At the r²SCAN level, a Bi_Pb center in TiZrPb₂O₆ [P4mm] (on 1 of 6 sublattice sites) (remark: doubtful: it includes the strain energy of another functional's geometry) shows a substitution energy of 2.08 eV.
According to BLYP, K substituting for Ba in Ba3P [P-31m] (1 in 18) (remark: doubtful: it includes the strain energy of another functional's geometry) has a substitution energy of 0.28 eV.
At the GGA-PBEsol level, Al substituting for In in ThNiIn [P31m] (1 in 9) shows a substitution energy of -0.26 eV.
At the GGA-PBEsol level, a P_C center in Ga₂CO [P3m1] (on 1 of 9 sublattice sites) shows a substitution energy of -1.34 eV.
According to GGA-PBEsol, Lu substituting for Ca in CaMgZn4As4 [P2/m] (1 in 4) has a substitution energy of 0.61 eV.
According to r²SCAN, an Au_Pt center in pyrite-type PtSb₂ (on 1 of 8 sublattice sites) has a substitution energy of 1.52 eV.
At the r²SCAN level, a Cu_Au center in AlAuFeMn [F4̄3m] (on 1 of 8 sublattice sites) (remark: doubtful: it includes the strain energy of another functional's geometry) shows a substitution energy of 0.40 eV.
At the r²SCAN level, a S_N center (site 1 of 2) in Hf₅C₂N₃ [C2/m] (on 1 of 9 sublattice sites) (remark: doubtful: it includes the strain energy of another functional's geometry) shows a substitution energy of 2.60 eV.
According to GGA-PBEsol, a P_Si center (next to 1 Ge and 3 Sn) in Si₂GeSn [R3m] (on 1 of 14 sublattice sites) (remark: doubtful: it includes the strain energy of another functional's geometry) has a substitution energy of -0.01 eV.
At the SevenNet-0 (machine-learned potential) level, a Pb_Ga center (site 1 of 2) in GaIn₂As₃ [P3m1] (on 1 of 6 sublattice sites) shows a substitution energy of 0.70 eV.
At the PBEsol+D3(BJ) level, a N_S center in 2H-ZnS (on 1 of 18 sublattice sites) (remark: doubtful: it includes the strain energy of another functional's geometry) shows a substitution energy of 2.64 eV.
At the revPBE+D3(BJ) level, an I_Se center in BiSb₃SeTe₅ [Cm] (on 1 of 4 sublattice sites) shows a substitution energy of 0.55 eV.
At the AM05 level, Zn substituting for Ga (site 2 of 4) in Ga2AlSb3 [P1] (1 in 8) (remark: doubtful: it includes the strain energy of another functional's geometry) shows a substitution energy of 0.78 eV.
At the r²SCAN level, a Sb_Ti center (3-fold site) in Ti₂BiNaO₆ [R3] (on 1 of 8 sublattice sites) (remark: doubtful) shows a substitution energy of 6.88 eV.
According to PET-OMat-S (machine-learned potential), a Ga_Ge center (site 4 of 4) in Ge₄Si [C2/m] (on 1 of 24 sublattice sites) has a substitution energy of 0.19 eV.
At the GGA-PBE level, an In_Zn center (site 1 of 5) in Zn₅Se₂Te₃ [Cm] (on 1 of 15 sublattice sites) shows a substitution energy of 1.18 eV.
According to PET-OMat-S (machine-learned potential), Mn substituting for W in WMoN2 [P63/mmc] (1 in 8) has a substitution energy of -0.44 eV.
At the r²SCAN level, an Au_Pt center in Al₃NiPtCo [C2/m] (on 1 of 4 sublattice sites) (remark: doubtful: it includes the strain energy of another functional's geometry) shows a substitution energy of 1.68 eV.
At the GGA-PBE level, a F_O center (next to 2 Al and 2 Sc) in AlScO₃ [R32] (on 1 of 24 sublattice sites) shows a substitution energy of 1.68 eV.
According to GGA-PBEsol, a Cd_Li center (next to 4 Bi and 4 Li) in cubic BiLi₃ [Fm3̄m] (on 1 of 24 sublattice sites) has a substitution energy of 1.39 eV.
At the SevenNet-l3i5 (machine-learned potential) level, a Fe_Mn center in MnS [Fm3̄m] (on 1 of 16 sublattice sites) (remark: not the ground state) shows a substitution energy of 1.10 eV.
At the r²SCAN level, a P_As center in In₂SrAs₂ [P6₃/mmc] (on 1 of 12 sublattice sites) (remark: doubtful) shows a substitution energy of 0.09 eV.
At the MACE-MPA-0 (machine-learned potential) level, an O_P center (next to 1 Al and 3 In) in Al₂InP₂As [P3m1] (on 1 of 8 sublattice sites) shows a substitution energy of -1.93 eV.
According to r2SCAN+SOC, a Bi_Mo center (site 2 of 2) in delta3-MoN (on 1 of 16 sublattice sites) (remark: doubtful: it includes the strain energy of another functional's geometry) has a substitution energy of 6.97 eV.